Ni8Ge8Te7SeO48 (P312)
functional: r2SCAN+U
D_calc: 6.13 g/cm³
energy above the lowest-energy combination of other phases: 29 meV atom⁻¹

WB2O6 (P2/c)
functional: DFT-r2SCAN
D_calc: 4.72 g/cm³
energy above the lowest-energy combination of other phases: 40 meV atom⁻¹
cohesive energy (E_coh): 6.56 eV per atom

Ra4P2S (I-42d, no. 122)
functional: r2SCAN+rVV10
D_calc: 6.66 g/cm³
cohesive energy (E_coh): 3.86 eV per atom

intermetallic Sr3Sn5 (Cmcm, no. 63)
functional: DFT-r2SCAN
D_calc: 5.59 g/cm³
energy above the lowest-energy combination of other phases: 22 meV atom⁻¹
cohesive energy (E_coh): 3.34 eV per atom
N(EF): 0.41 per eV per atom

Fe2CoRu (Fm-3m)
functional: OFR2
D_calc: 9.27 g/cm³
N(EF): 0.45 per eV per atom

Al2Fe3MnWV (R3m, no. 160)
functional: DFT-r2SCAN
D_calc: 8.97 g/cm³
energy above the lowest-energy combination of other phases: 73 meV atom⁻¹
cohesive energy (E_coh): 4.80 eV per atom

TiMo2Al5Si (titanium molybdenum aluminum silicide) (C2, no. 5)
functional: DFT-r2SCAN
D_calc: 4.92 g/cm³
energy above the lowest-energy combination of other phases: 191 meV atom⁻¹
cohesive energy (E_coh): 4.56 eV per atom
N(EF): 0.55 per eV per atom

NaLa3GeS3 (I4132)
functional: r2SCAN+rVV10
D_calc: 4.70 g/cm³
energy above the lowest-energy combination of other phases: 24 meV atom⁻¹
cohesive energy (E_coh): 5.31 eV per atom

Li2HgSnTe4 (lithium mercury tin telluride) (I-4, no. 82)
functional: DFT-r2SCAN
D_calc: 5.24 g/cm³
energy above the lowest-energy combination of other phases: -12 meV atom⁻¹
cohesive energy (E_coh): 2.58 eV per atom

PbSiF6 (R-3m)
functional: r2SCAN+rVV10
D_calc: 6.13 g/cm³
energy above the lowest-energy combination of other phases: -75 meV atom⁻¹
cohesive energy (E_coh): 4.86 eV per atom

TiCl2F2 (I41/a, no. 88)
functional: DFT-r2SCAN
D_calc: 2.32 g/cm³
energy above the lowest-energy combination of other phases: 11 meV atom⁻¹
cohesive energy (E_coh): 4.54 eV per atom

RbTa22Nb4S4 (rubidium tantalum niobium sulfide) (P4/mmm, no. 123)
functional: DFT-r2SCAN
D_calc: 12.77 g/cm³
energy above the lowest-energy combination of other phases: 12 meV atom⁻¹
cohesive energy (E_coh): 7.22 eV per atom
N(EF): 0.91 per eV per atom

intermetallic LuPtSn (F-43m, no. 216)
functional: DFT-r2SCAN
D_calc: 11.69 g/cm³
energy above the lowest-energy combination of other phases: 11 meV atom⁻¹
cohesive energy (E_coh): 5.54 eV per atom
N(EF): 0.82 per eV per atom

Bi7IrP8O32 (P1, no. 1)
functional: r2SCAN+rVV10
D_calc: 6.91 g/cm³
energy above the lowest-energy combination of other phases: 44 meV atom⁻¹
cohesive energy (E_coh): 5.07 eV per atom

B1 lanthanum antimonide
functional: DFT-r2SCAN
D_calc: 6.12 g/cm³
energy above the lowest-energy combination of other phases: -291 meV atom⁻¹
cohesive energy (E_coh): 4.77 eV per atom
N(EF): 0.06 per eV per atom
observed: cohesive energy = 913 kJ/mol, or 4.73 eV per atom (heats of formation)

V2CrBeB2O12 (C2, no. 5)
functional: r2SCAN+rVV10
D_calc: 2.60 g/cm³
energy above the lowest-energy combination of other phases: 54 meV atom⁻¹
cohesive energy (E_coh): 5.91 eV per atom

MgB2C2 (Cmce, no. 64)
functional: r2SCAN+rVV10
D_calc: 2.45 g/cm³
energy above the lowest-energy combination of other phases: -115 meV atom⁻¹
cohesive energy (E_coh): 6.19 eV per atom

Ni2SbTe2 (P63/mmc)
functional: DFT-r2SCAN
D_calc: 7.56 g/cm³
energy above the lowest-energy combination of other phases: -36 meV atom⁻¹
cohesive energy (E_coh): 3.55 eV per atom
N(EF): 0.44 per eV per atom

YGeTe (P-3m1)
functional: r2SCAN+D4
D_calc: 5.52 g/cm³
energy above the lowest-energy combination of other phases: 218 meV atom⁻¹
N(EF): 0.19 per eV per atom

Li3AlO2 (lithium aluminum oxide) (P-3m1, no. 164)
functional: DFT-r2SCAN
D_calc: 1.91 g/cm³
cohesive energy (E_coh): 4.24 eV per atom
N(EF): 0.124 per eV per atom

ScTiO3 (scandium titanium oxide) (R-3, no. 148)
functional: r2SCAN+U
D_calc: 4.17 g/cm³
energy above the lowest-energy combination of other phases: 33 meV atom⁻¹

LaRa2SbO6 (Fm-3m, no. 225)
functional: DFT-r2SCAN
D_calc: 8.05 g/cm³
energy above the lowest-energy combination of other phases: -99 meV atom⁻¹
cohesive energy (E_coh): 5.46 eV per atom

rhodium metal (Rh) (Cmcm, no. 63)
functional: DFT-r2SCAN
D_calc: 12.26 g/cm³
energy above the lowest-energy combination of other phases: 76 meV atom⁻¹
cohesive energy (E_coh): 5.36 eV per atom
N(EF): 1.40 per eV per atom
observed: Rh (Fm-3m): density = 12500 kg/m³ (293 K), cohesive energy = 5.98 eV per atom (heat of sublimation)

Ir2Sc2Sr3Ba3O12 (R32, no. 155)
functional: DFT-r2SCAN
D_calc: 6.91 g/cm³
energy above the lowest-energy combination of other phases: 32 meV atom⁻¹
cohesive energy (E_coh): 5.80 eV per atom